First-principles data

Q: What does PET-OMAD-S (machine-learned potential) give for monoclinic Ag4Au4Al (Cm)?
A: The B_0 is 132 GPa.

Q: What does r2SCAN give for tetragonal Pt4Cu (I4/m)?
A: The B_0 is 249 GPa.

Task: estimate the PBEsol result for LaPtGa2 (Cmcm).
Answer: B_0 102 GPa

Task: estimate the PBEsol result for tetragonal Zr4GaSi (P4/mcc).
Answer: B_0 124 GPa

Q: What does MACE-MPA-0 (machine-learned potential) give for awaruite (FeNi3)?
A: The B_0 is 212 GPa.

Q: What does SevenNet-l3i5 (machine-learned potential) give for monoclinic Cs4RhO4 (C2/m)?
A: The B_0 is 25 GPa.

Task: estimate the PET-OMat-S (machine-learned potential) result for orthorhombic Hf2TiCu3Ga3 (Amm2).
Answer: B_0 123 GPa

Task: estimate the PBEsol result for cubic ZrMnCu4 (F-43m).
Answer: B_0 146 GPa